Computed values

When 5-layer GaS with AbbA CaaC AbbA CaaC AbbA stacking (site letters run upward through the stack, cations lowercase and anions uppercase) is calculated with optB86b-vdW (remark: not checked against measurements; this method probably binds layers somewhat too strongly), the interlayer binding energy (per interface) is 19.28 meV/Å².